{"formula": "amorphous InGaZnO4", "case": "In atom (with a share of the trapped electrons; neighbours O at 2.19, 2.30, 2.37 and 2.56 Å; nearest metal Zn at 2.87 Å; 2.26 Å from the defect) at an O vacancy holding one H (charge -1; as H on metal; the missing O was bonded to 2 In and 2 Zn; nearest metals Zn at 1.6 Å, Zn at 2.2 Å, In at 2.3 Å, In at 2.6 Å and Zn at 3.1 Å)", "xc": "HSE06 on r2SCAN geometries", "remark": "such values missed their lab check, which had only other elements; a learned potential made the glass; it may ionize in a larger cell; metals trap two of the electrons, and in HSE06 such forms are almost never as stable as charge +1; includes a lasting rearrangement of the glass", "¹¹⁵In quadrupolar coupling constant C_Q [MHz]": -274, "electric field gradient asymmetry parameter": 0.35}